compound, space group, functional, remark, formation energy [eV per atom]
Cs2Rb2K3NaS4, Fmm2, r2SCAN meta-GGA, -, -1.24
hexagonal Sc₂AgRbS₄, P6̄m2, RPA@r2SCAN, -, -1.76
Ti3TaN2, Imm2, revTPSS, doubtful: it includes the strain energy of another functional's geometry, -1.22
As2O2Se, I4/mmm, SevenNet-0 (machine-learned potential), -, -0.51
monoclinic yttrium niobate, -, MACE-MPA-0 (machine-learned potential), -, -3.27
hexagonal Cu₅Mg, P6/mmm, DFT (PBEsol), -, 0.00
tetragonal Ga₂PtSrSi, I4mm, HSE06 hybrid DFT, doubtful: it includes the strain energy of another functional's geometry, -0.73
rhombohedral InAl₃AsBi₃, R3m, rev-vdW-DF2, -, -0.03
tetragonal AgIr₂Cd₃, P4/mmm, LAK, -, 0.15
tetragonal MgRb₂SiTe₄, I4̄2m, BLYP, -, -0.80
triclinic Bi₂Mg₃CaN₆, P1, WC, doubtful: it includes the strain energy of another functional's geometry, -0.34
monoclinic Cd₅S₂SeTe₂, C2/m, HSE06 hybrid DFT, doubtful: it includes the strain energy of another functional's geometry, -0.51
trigonal InVNbC, P3̄m1, HSE06 hybrid DFT, doubtful: it includes the strain energy of another functional's geometry, -0.51
cubic Ni₂As, Fm3̄m, r2SCAN meta-GGA, -, -0.21
orthorhombic Ag₃Cl₂At, Imm2, DFT (PBEsol), doubtful: it relaxed to a cell whose proportions differ from the given one's by over 8%, -0.33
hexagonal PdTiSi, P6₃mc, LAK, -, -0.60